Calculated properties

With rev-vdW-DF2, we obtain for BH* dissociation into B* and H* on F-covered Mo(110) (10.7 F atoms nm⁻²) (supercell area of 1.12 nm²) (remark: the layer has a lower arrangement that the search missed; the barrier may be too high, as the path starts above the reactants' lowest state) a d_TS(B-H), breaking bond of 1.68 Å, a ν‡ (magnitude of the imaginary frequency, fixed slab) of 624 cm-1, a net Bader charge on the adsorbate in the activated complex of -0.88 e and a change in forward activation energy on including zero-point energy of -0.04 eV.